Formula; Case; Functional; Remark; Reaction energy for Al doping that consumes corundum and H2O and yields monoclinic ZrO2 [eV per Al]; Change in vacuum-level discontinuity on dopant incorporation (surface near the dopants minus remote surface) [eV]
substrate-free ZrO2 film 6 cation layers thick, cut parallel to the (001) plane of the monoclinic P21/c crystal; 2×1 cell, bare, doped with 1 Al for Zr and 1 interstitial H per 54 Å² cell, dopants in the second cation layer; LDA on r2SCAN+rVV10 geometries; not checked against measurements; -0.035; -0.11